vanadium(II) selenide [P6₃/mmc] by Boltzmann equation in r2SCAN (remark: without scattering by spins) => lattice thermal conductivity anisotropy κ_max/κ_min at 300 K (r2SCAN) 1.6, smallest principal value of the lattice thermal conductivity tensor at 300 K calculated with the r²SCAN functional 15.3 W/mK, Tr(κL)/3 at 300 K from DFT (r2SCAN) and the Boltzmann transport equation 18.17 W/mK